Computed values

With optB86b-vdW, we obtain for YNbO4 in P21 an electron effective mass m* of 1.48 mₑ.
Calculations on Al2B2P3N in P-6m2 with rVV10 yield an electron effective mass m* of 0.28 mₑ.
With DFT-LDA, we obtain for an isolated sheet of InGaSe2 in R3m (4L) an electron effective mass m* of 0.14 mₑ.
Calculations on SnPbZrTiO6 in Pmm2 with DFT (PBEsol) (remark: doubtful) yield an electron effective mass m* of 0.49 mₑ.
Calculations on Al3InP2O10 in P1 with DFT (PBEsol) yield an electron effective mass m* of 1.66 mₑ.
With PBE+D3(BJ), we obtain for an isolated sheet of rhombohedral bismuth iodide (1-layer slab) an electron effective mass m* of 0.37 mₑ.
Calculations on CdGaAlTe4 in C2 with DFT (PBEsol) (remark: doubtful) yield an electron effective mass m* of 0.50 mₑ.
Calculations on NaLiBa2Pd2H6 in P-3m1 with WC yield an electron effective mass m* of 0.43 mₑ.
With PBE+D3(BJ), we obtain for CdZn4S4Te in R3m (remark: doubtful: the gap is so narrow that the bands may be inverted) an electron effective mass m* of 0.13 mₑ.
With DFT-LDA, we obtain for Cs3Rb3Au2Ge8 in Pmm2 an electron effective mass m* of 0.60 mₑ.
With r²SCAN+rVV10, we obtain for WMoSe4 in Pmma (remark: doubtful) an electron effective mass m* of 0.65 mₑ.
Calculations on an isolated sheet of kawazulite (Bi2Te2Se) (1-layer slab) with PBE+D3(BJ) yield an electron effective mass m* of 0.09 mₑ.